Al2Cr4O9 (#150); HSE06; magnetic moment per atom 0.00 Bohr magnetons per atom
AgOs2S2Cl (I4/mmm); r2SCAN; magnetic moment per atom 0.00 Bohr magnetons per atom
MgO5Zn4 (#33); HSE06; magnetic moment per atom 0.00 Bohr magnetons per atom
Na5Se8TaW (#5); r2SCAN+rVV10; magnetic moment per atom 0.00 Bohr magnetons per atom
O32PtTi15 (#69); r2SCAN; magnetic moment per atom 0.00 Bohr magnetons per atom
NaTi9Ta4NS25 (P3); r2SCAN; magnetic moment per atom 0.00 Bohr magnetons per atom
Ca2Cl5Cs (#2); r2SCAN+rVV10; magnetic moment per atom 0.00 Bohr magnetons per atom
N3PZn2 (#36); r2SCANh; magnetic moment per atom 0.00 Bohr magnetons per atom
NiO8P2Ti (#58); r2SCAN+U (remark: the magnetic order is undecided); magnetic moment per atom 0.00 Bohr magnetons per atom
wurtz-stannite Cu2HgS4Si; r2SCAN; magnetic moment per atom 0.00 Bohr magnetons per atom
GaNaTe2 (#122); r2SCAN+rVV10; magnetic moment per atom 0.00 Bohr magnetons per atom
WMoTe4 (Pmmn); vdW-DF-cx; magnetic moment per atom 0.00 Bohr magnetons per atom
Li3B3C20 (Pm-3n); r2SCAN; magnetic moment per atom 0.00 Bohr magnetons per atom
N3Ta2 (#194); r2SCAN (remark: the magnetic order is undecided); magnetic moment per atom 0.14 Bohr magnetons per atom
vaterite CaCO3 (C2/c); r2SCAN; magnetic moment per atom 0.00 Bohr magnetons per atom
NaHoO2 (R-3m); r2SCAN (remark: 4f moments left out); magnetic moment per atom 0.00 Bohr magnetons per atom